According to r2SCAN+rVV10, C30H22Cl4CuN8O4 (P-1) has a gap slope with pressure of -76.5 meV/GPa, a calculated gap slope with log volume of 0.95 eV, a calculated least direct gap slope with log volume of 1.56 eV and a hydrostatic bulk modulus of 12.5 GPa. At the r2SCAN level, Ca4Ta2O9 (P21/c) shows a gap slope with pressure of 7.9 meV/GPa, a calculated gap slope with log volume of -1.12 eV, a calculated least direct gap slope with log volume of -0.86 eV and a hydrostatic bulk modulus of 141 GPa. At the r2SCAN+U level, B2MnO16S4 (P2_1/c) shows a gap slope with pressure of -65.6 meV/GPa, a calculated gap slope with log volume of 2.10 eV, a calculated least direct gap slope with log volume of 2.03 eV, a log moment slope with log volume of 0.01 and a hydrostatic bulk modulus of 32.0 GPa. According to r2SCAN, K2Mo3O10 (C2/c) has a gap slope with pressure of -27.2 meV/GPa, a calculated gap slope with log volume of 0.65 eV, a calculated least direct gap slope with log volume of 0.68 eV and a hydrostatic bulk modulus of 23.9 GPa. At the r2SCAN level, Cs3O16P3Re4 (P-43m) shows a gap slope with pressure of -10.9 meV/GPa, a calculated gap slope with log volume of 0.72 eV, a calculated least direct gap slope with log volume of 0.56 eV, a log moment slope with log volume of 0.04 and a hydrostatic bulk modulus of 65.8 GPa. At the r2SCAN level, O6SiSrTe (P-31c) shows a gap slope with pressure of 48.8 meV/GPa, a calculated gap slope with log volume of -5.47 eV, a calculated least direct gap slope with log volume of -5.71 eV and a hydrostatic bulk modulus of 112 GPa. According to r2SCAN, AgFO4Ru (C2/m) has a gap slope with pressure of -20.2 meV/GPa, a calculated gap slope with log volume of 0.42 eV, a calculated least direct gap slope with log volume of 0.29 eV and a hydrostatic bulk modulus of 21.0 GPa. According to r2SCAN, Ca2AgCuF8 (P-1) has a gap slope with pressure of -30.7 meV/GPa, a calculated gap slope with log volume of 1.93 eV, a calculated least direct gap slope with log volume of -0.18 eV, a log moment slope with log volume of 0.10 and a hydrostatic bulk modulus of 62.8 GPa. At the r2SCAN+U+rVV10 level, MnC6O6N2H6S2F6 (P-1) shows a gap slope with pressure of -69.5 meV/GPa, a calculated gap slope with log volume of 0.84 eV, a calculated least direct gap slope with log volume of 1.46 eV, a log moment slope with log volume of -0.02 and a hydrostatic bulk modulus of 12.1 GPa. At the r2SCAN level, Cr3MnNa3S8 (R-3m) shows a gap slope with pressure of -11.3 meV/GPa, a calculated gap slope with log volume of 0.61 eV, a calculated least direct gap slope with log volume of 1.50 eV, a log moment slope with log volume of 0.31 and a hydrostatic bulk modulus of 53.9 GPa. At the r2SCAN level, BaCuO6Te (P312) shows a gap slope with pressure of -4.4 meV/GPa, a calculated gap slope with log volume of 0.40 eV, a calculated least direct gap slope with log volume of -0.03 eV, a log moment slope with log volume of 0.40 and a hydrostatic bulk modulus of 90.8 GPa. At the r2SCAN+U level, BiFeO4 (I4_1/a) shows a gap slope with pressure of 10.1 meV/GPa, a calculated gap slope with log volume of -1.43 eV, a calculated least direct gap slope with log volume of -1.09 eV, a log moment slope with log volume of 0.14 and a hydrostatic bulk modulus of 142 GPa.